crystal, space group, method, result
PuBa2RbO6, P21/c, r2SCAN+U, Pu-projected spin moment magnitude from a calculation with spin-orbit coupling 1.14 μ_B; total spin magnetization with SOC 0.97 μB per formula unit
Pd5Pu, Cmmm, r²SCAN, Pu-projected spin moment magnitude from a calculation with spin-orbit coupling 3.98 μ_B; total spin magnetization with SOC 4.04 μB per formula unit
AcCe2K3S6, C2/m, r2SCAN+rVV10, Ce-projected spin moment magnitude from a calculation with spin-orbit coupling 0.99 μ_B
PuAg2NaBr6, R-3, r2SCAN+rVV10, Pu-projected spin moment magnitude from a calculation with spin-orbit coupling 4.64 μ_B; total spin magnetization with SOC 4.86 μB per formula unit
TiTaNi, Fmmm, r²SCAN, Ti-projected spin moment magnitude from a calculation with spin-orbit coupling 0.18 μ_B; total spin magnetization with SOC 0.18 μB per formula unit
Y2CeRb3Te6, C2/m, r2SCAN+rVV10, Ce-projected spin moment magnitude from a calculation with spin-orbit coupling 1.03 μ_B; total spin magnetization with SOC 0.99 μB per formula unit
AuCo8, I4/mmm, r²SCAN, Co-projected spin moment magnitude from a calculation with spin-orbit coupling 1.92 μ_B; total spin magnetization with SOC 14.39 μB per formula unit
LiAc2NpS5, Cmc21, r²SCAN, Np-projected spin moment magnitude from a calculation with spin-orbit coupling 3.42 μ_B
PtCoB, Fdd2, r²SCAN, Co-projected spin moment magnitude from a calculation with spin-orbit coupling 0.86 μ_B; total spin magnetization with SOC 0.74 μB per formula unit
IrCuNaBr6, P-31c, r2SCAN+rVV10, Cu-projected spin moment magnitude from a calculation with spin-orbit coupling 0.41 μ_B; total spin magnetization with SOC 0.94 μB per formula unit
IrEu2H6, Fm-3m, r²SCAN, Eu-projected spin moment magnitude from a calculation with spin-orbit coupling 6.77 μ_B; total spin magnetization with SOC 14.11 μB per formula unit
OsAgCl5, C2/c, r2SCAN+rVV10, Os-projected spin moment magnitude from a calculation with spin-orbit coupling 1.01 μ_B
MnFe3Sb2(PO4)6, P1, r2SCAN+U, Mn-projected spin moment magnitude from a calculation with spin-orbit coupling 3.31 μ_B; total spin magnetization with SOC 1.00 μB per formula unit
Pd9TaTi2, P4/mmm, r²SCAN, Ti-projected spin moment magnitude from a calculation with spin-orbit coupling 0.52 μ_B
NpRb2O2F4, C2/m, r2SCAN+U, Np-projected spin moment magnitude from a calculation with spin-orbit coupling 0.74 μ_B; total spin magnetization with SOC 0.93 μB per formula unit
CuCm3SnS7, P63, r²SCAN, size of the spin moment μS per curium atom with spin-orbit interaction included 6.53 μ_B; total spin magnetization with SOC 6.84 μB per formula unit
NiTa4Te4, Pbam, r2SCAN+rVV10, Ni-projected spin moment magnitude from a calculation with spin-orbit coupling 0.20 μ_B; total spin magnetization with SOC 0.63 μB per formula unit
Pt3NiV2, Pmm2, r²SCAN, Ni-projected spin moment magnitude from a calculation with spin-orbit coupling 0.00 μ_B
RbLiNpTe3, Cmcm, r2SCAN+rVV10, Np-projected spin moment magnitude from a calculation with spin-orbit coupling 3.13 μ_B
Au4CuNi, C2/m, r²SCAN, Ni-projected spin moment magnitude from a calculation with spin-orbit coupling 0.68 μ_B; total spin magnetization with SOC 0.68 μB per formula unit
UCaP2, R-3m, r²SCAN, U-projected spin moment magnitude from a calculation with spin-orbit coupling 1.77 μ_B
Ir3NiLa2As4, P-4m2, r²SCAN, Ni-projected spin moment magnitude from a calculation with spin-orbit coupling 0.64 μ_B
Mn2PbRbBr8, P-3, r2SCAN+U+rVV10, Mn-projected spin moment magnitude from a calculation with spin-orbit coupling 4.31 μ_B; total spin magnetization with SOC 9.02 μB per formula unit
Sc2MgI6, C2/m, r2SCAN+rVV10, Sc-projected spin moment magnitude from a calculation with spin-orbit coupling 0.62 μ_B